Computed values

DD-PBE0 on HSE06 geometries predicts that Mg on In's site in bixbyite In2O3 (Ia-3) (charge +1, spin 1, on the In site with 6 O at a mean 2.19 Å, about C1 symmetry, nucleus: In with 5 O at 2.08 to 2.20 Å, 2.53 Å from the atom with the most spin) (remark: a lower, rearranged state exists; the isotropic part lacks core polarization) has an isotropic hyperfine coupling constant a_iso for ¹¹⁵In of -129 MHz and an axial hyperfine parameter b for indium-115 (with A∥ = a + 2b) of 1.33 MHz.